Calculated properties

According to r2SCAN+rVV10, a stack of MoSe2, WSe2 and WSe2 (bottom to top) in AbA BcB CbC stacking (site letters run upward, cations lowercase and anions uppercase, layers constrained to equal in-plane lattice constants) (remark: not checked against measurements) has an energy of the valence band top at the Gamma point measured from the vacuum level above of -5.147 eV, a VBM weight on layer 1 from the bottom of 12 %, a VBM weight on layer 2 from the bottom of 61 %, a VBM weight on layer 3 from the bottom of 26 %, a CBM at K vs. vacuum (top surface) of -4.014 eV and a layer-resolved CBM weight (layer 1, numbered bottom to top) of 100 %.
At the rev-vdW-DF2 with spin-orbit coupling level, a 3-layer stack of InSe in AbbA BccB AbbA stacking (sites lettered from the bottom, anions in capitals) (remark: not checked against measurements) shows a valence band edge E_v relative to the upper vacuum level (at fractional position 0.15 along the line from Γ to K) of -5.672 eV, a VBM weight on layer 1 from the bottom of 27 %, a VBM weight on layer 2 from the bottom of 46 %, a VBM weight on layer 3 from the bottom of 27 %, a zone-center conduction-band minimum (CBM) measured from the upper-surface vacuum level of -4.975 eV and a layer-resolved CBM weight (layer 1, numbered bottom to top) of 32 %.
At the rev-vdW-DF2 with spin-orbit coupling level, a 5-layer stack of BN in Ab Ca Ab Ba Ab stacking (anion positions in capital letters, lowest atomic plane first) (remark: not checked against measurements) shows a valence band edge E_v relative to the upper vacuum level (at fractional position 0.98 along the line from Γ to K) of -5.947 eV, a VBM weight on layer 1 from the bottom of 5 %, a VBM weight on layer 2 from the bottom of 93 %, a VBM weight on layer 3 from the bottom of 2 %, a VBM weight on layer 4 from the bottom of 0.00 % and a VBM weight on layer 5 from the bottom of 0.00 %.
According to HSE06 on r2SCAN+rVV10 geometries, a parallel bilayer of boron phosphide on MoS2 in AbA Bc stacking (site letters run upward, cations lowercase and anions uppercase, layers constrained to equal in-plane lattice constants) (remark: not checked against measurements) has a VBM at K relative to the vacuum level above of -5.427 eV, a VBM weight on layer 1 from the bottom of 2 %, a VBM weight on layer 2 from the bottom of 98 %, a CBM at K vs. vacuum (top surface) of -4.183 eV, a layer-resolved CBM weight (layer 1, numbered bottom to top) of 7 % and a layer-resolved CBM weight (layer 2, numbered bottom to top) of 93 %.
According to HSE06 on r2SCAN+rVV10 geometries, monolayer NbOBr₂ (NbOI₂ type) (ε_xx = ε_yy = -2%, geometry optimized from a polar structure) (remark: not checked against measurements; it has no polar well) has a valence band maximum relative to the vacuum above (at 0.58 of the way from X to S) of -6.508 eV and a CBM at Y vs. vacuum (top surface) of -4.677 eV.
At the HSE06 on r2SCAN+rVV10 geometries level, a parallel bilayer of SnS2 in AbC BcA stacking (sites lettered from the bottom, anions in capitals) (remark: not checked against measurements) shows an E_VBM − E_vac(top) at 0.32 of the way from Γ to M of -7.377 eV, a VBM weight on layer 1 from the bottom of 50 %, a VBM weight on layer 2 from the bottom of 50 %, an E_C(M) − E_vac,top of -5.131 eV, a layer-resolved CBM weight (layer 1, numbered bottom to top) of 50 % and a layer-resolved CBM weight (layer 2, numbered bottom to top) of 50 %.
At the r2SCAN+rVV10 level, a 5-layer stack of WS2 in AbA BcB AbA BcB CaC stacking (anion positions in capital letters, lowest atomic plane first) (remark: not checked against measurements) shows an energy of the valence band top at the Gamma point measured from the vacuum level above of -5.390 eV, a VBM weight on layer 1 from the bottom of 4 %, a VBM weight on layer 2 from the bottom of 22 %, a VBM weight on layer 3 from the bottom of 33 %, a VBM weight on layer 4 from the bottom of 31 % and a VBM weight on layer 5 from the bottom of 10 %.
At the rev-vdW-DF2 with spin-orbit coupling level, a bilayer of α-In2Se3-type Ga2Se3 (fourfold side down) in AbBcA BaAcB stacking (anion positions in capital letters, lowest atomic plane first) (remark: not checked against measurements; rough, as the gap is nearly or fully closed) shows an E_VBM − E_vac(top) at 0.29 of the way from Γ to M of -6.164 eV, a VBM weight on layer 1 from the bottom of 0.00 %, a VBM weight on layer 2 from the bottom of 100 %, a zone-center conduction-band minimum (CBM) measured from the upper-surface vacuum level of -6.113 eV, a layer-resolved CBM weight (layer 1, numbered bottom to top) of 88 % and a layer-resolved CBM weight (layer 2, numbered bottom to top) of 12 %.
According to DFT-LDA, a 3-layer stack of MoSe2 in AbA BcB CbC stacking (sites lettered from the bottom, anions in capitals) (remark: not checked against measurements) has an E_v vs. top-surface vacuum level of -5.241 eV and a conduction band minimum relative to the top vacuum level of -4.318 eV.
At the rev-vdW-DF2 with spin-orbit coupling level, a parallel-stacked PtS₂ (top)/GaS (bottom) bilayer in the AbbA BcA configuration (site letters run upward, cations lowercase and anions uppercase, layers constrained to equal in-plane lattice constants) (remark: not checked against measurements) shows a valence band edge E_v relative to the upper vacuum level (at fractional position 0.27 along the line from Γ to K) of -6.198 eV, a VBM weight on layer 1 from the bottom of 36 %, a VBM weight on layer 2 from the bottom of 64 %, an energy of the conduction band bottom at 0.46 of the Γ-to-M distance, measured from the vacuum level above of -4.802 eV, a layer-resolved CBM weight (layer 1, numbered bottom to top) of 4 % and a layer-resolved CBM weight (layer 2, numbered bottom to top) of 96 %.
At the rev-vdW-DF2 with spin-orbit coupling level, a 5-layer stack of H-MoTe2 in AbA BcB AbA BcB AbA stacking (sites lettered from the bottom, anions in capitals) (remark: not checked against measurements) shows a VBM at K relative to the vacuum level above of -4.889 eV, a VBM weight on layer 1 from the bottom of 1 %, a VBM weight on layer 2 from the bottom of 48 %, a VBM weight on layer 3 from the bottom of 2 %, a VBM weight on layer 4 from the bottom of 48 % and a VBM weight on layer 5 from the bottom of 1 %.
According to DFT-LDA, a bilayer van der Waals heterostructure of CdBr₂ on InSe in the antiparallel AbbA BaC configuration (site letters run upward, cations lowercase and anions uppercase, layers constrained to equal in-plane lattice constants) (remark: not checked against measurements) has an E_v vs. top-surface vacuum level of -6.079 eV and a conduction band minimum relative to the top vacuum level of -4.478 eV.
According to HSE06 on r2SCAN+rVV10 geometries, a 5-layer stack of MoS2 in AbA BaB AcA CaC AcA stacking (anion positions in capital letters, lowest atomic plane first) (remark: not checked against measurements) has an energy of the valence band top at the Gamma point measured from the vacuum level above of -5.779 eV, a VBM weight on layer 1 from the bottom of 3 %, a VBM weight on layer 2 from the bottom of 21 %, a VBM weight on layer 3 from the bottom of 40 %, a VBM weight on layer 4 from the bottom of 29 % and a VBM weight on layer 5 from the bottom of 6 %.
At the DFT-LDA level, 2L α-In₂Se₃ (AcBbA/BcCaB, tetrahedral sides inward) (under +2% biaxial strain, stacking listed bottom to top, anions in uppercase) (remark: not checked against measurements; a layer's own planes slip at some shifts, so it may keep its form only by symmetry) shows an E_v vs. top-surface vacuum level of -6.592 eV and a conduction band minimum relative to the top vacuum level of -6.157 eV.
According to HSE06 on r2SCAN+rVV10 geometries, single-layer WSe₂ capped with one WSSe layer (Se-W-S, S outermost) in AbA-CbC stacking order (site letters run upward, cations lowercase and anions uppercase, layers constrained to equal in-plane lattice constants) (remark: not checked against measurements) has an energy of the valence band top at the Gamma point measured from the vacuum level above of -6.072 eV, a VBM weight on layer 1 from the bottom of 18 %, a VBM weight on layer 2 from the bottom of 82 %, a CBM at K vs. vacuum (top surface) of -4.188 eV, a layer-resolved CBM weight (layer 1, numbered bottom to top) of 0.00 % and a layer-resolved CBM weight (layer 2, numbered bottom to top) of 100 %.
At the HSE06 on r2SCAN+rVV10 geometries level, 4L-WSe₂ (AbA CaC AcA CbC) (anion positions in capital letters, lowest atomic plane first) (remark: not checked against measurements) shows an energy of the valence band top at the Gamma point measured from the vacuum level above of -5.299 eV, a VBM weight on layer 1 from the bottom of 11 %, a VBM weight on layer 2 from the bottom of 39 %, a VBM weight on layer 3 from the bottom of 39 %, a VBM weight on layer 4 from the bottom of 11 % and an E_C − E_vac,top at 0.53 of the Γ→K path of -3.629 eV.
At the DFT-LDA level, a bilayer of α-In2Se3-type Ga2S3 (fourfold side down) in AbBcA CbBaC stacking (sites lettered from the bottom, anions in capitals) (remark: not checked against measurements) shows an E_v vs. top-surface vacuum level of -6.924 eV and a conduction band minimum relative to the top vacuum level of -6.719 eV.
According to optB86b-vdW, an antiparallel ZrS₂/GaSe heterobilayer with AbbA CbA stacking (ZrS₂ on top) (site letters run upward, cations lowercase and anions uppercase, layers constrained to equal in-plane lattice constants) (remark: not checked against measurements) has an E_v vs. top-surface vacuum level of -6.004 eV and a conduction band minimum relative to the top vacuum level of -5.399 eV.
At the rev-vdW-DF2 with spin-orbit coupling level, the SnS₂ (top)/HfS₂ (bottom) bilayer with antiparallel alignment and AbC BaC stacking (site letters run upward, cations lowercase and anions uppercase, layers constrained to equal in-plane lattice constants) (remark: not checked against measurements) shows an energy of the valence band top at the Gamma point measured from the vacuum level above of -6.559 eV, a VBM weight on layer 1 from the bottom of 99 %, a VBM weight on layer 2 from the bottom of 1 %, an E_C(M) − E_vac,top of -5.508 eV, a layer-resolved CBM weight (layer 1, numbered bottom to top) of 53 % and a layer-resolved CBM weight (layer 2, numbered bottom to top) of 47 %.
According to DFT-LDA, an AbC BcA-stacked parallel SnSe₂ bilayer (anion positions in capital letters, lowest atomic plane first) (remark: not checked against measurements) has an E_v vs. top-surface vacuum level of -6.063 eV and a conduction band minimum relative to the top vacuum level of -5.733 eV.
According to r2SCAN+rVV10, bilayer HfS₂ stacked AbC AcB with one layer rotated in plane by 180° (under +2% biaxial strain, stacking listed bottom to top, anions in uppercase) (remark: not checked against measurements) has an energy of the valence band top at the Gamma point measured from the vacuum level above of -6.834 eV, a VBM weight on layer 1 from the bottom of 57 %, a VBM weight on layer 2 from the bottom of 43 %, an E_C(M) − E_vac,top of -5.034 eV, a layer-resolved CBM weight (layer 1, numbered bottom to top) of 38 % and a layer-resolved CBM weight (layer 2, numbered bottom to top) of 62 %.
At the rev-vdW-DF2 with spin-orbit coupling level, an antiparallel bilayer of GaS in AbbA CbbC stacking (anion positions in capital letters, lowest atomic plane first) (remark: not checked against measurements) shows a valence band edge E_v relative to the upper vacuum level (at fractional position 0.17 along the line from Γ to K) of -6.128 eV, a VBM weight on layer 1 from the bottom of 50 %, a VBM weight on layer 2 from the bottom of 50 %, a zone-center conduction-band minimum (CBM) measured from the upper-surface vacuum level of -4.102 eV, a layer-resolved CBM weight (layer 1, numbered bottom to top) of 50 % and a layer-resolved CBM weight (layer 2, numbered bottom to top) of 50 %.
At the optB86b-vdW level, a bilayer of MoSSe (Se-Mo-S from the bottom) on MoSSe (S-Mo-Se from the bottom) in AbA CbC stacking (sites lettered from the bottom, anions in capitals) (remark: not checked against measurements) shows an E_v vs. top-surface vacuum level of -6.075 eV and a conduction band minimum relative to the top vacuum level of -4.704 eV.
According to HSE06 on r2SCAN+rVV10 geometries, an NbOI2-type monolayer of NbOI2 (at -2% biaxial strain, relaxed from a polar start) (remark: not checked against measurements; it has no polar well) has an energy of the valence band top at the Gamma point measured from the vacuum level above of -5.736 eV and a CBM at Y vs. vacuum (top surface) of -4.221 eV.